Simulation summary

ordered MoSi0.5Ge0.5 (P2/m, No. 10) | GGA-PBEsol | bulk elastic modulus 197 GPa